Simulation summary

| Compound | Symmetry | Functional | Bulk modulus [GPa] | measured |
|---|---|---|---|---|
| AgAlS2 | P3m1 | GGA-PBEsol | 88 | - |
| half-Heusler AlGeLi | - | PET-OMAD-S (machine-learned potential) | 59 | - |
| zinc-blende InP | F-43m | GGA-PBEsol | 67 | bulk modulus 72.5 GPa |
| Al₄Os₃Ru | Im-3m | GGA-PBEsol | 247 | - |
| MoN₄Nb₂Zr | P-6m2 | PET-OMAD-S (machine-learned potential) | 288 | - |
| BaO₂Sr | P4/mmm | GGA-PBEsol | 84 | - |
| Al₂Se₄Zn | I-4 | PET-OMAD-S (machine-learned potential) | 41 | bulk modulus 43.7 GPa (defect chalcopyrite, second-order Birch-Murnaghan fit, high-pressure X-ray diffraction) |
| kotulskite (PdTe) | P63/mmc | SevenNet-0 (machine-learned potential) | 97 | - |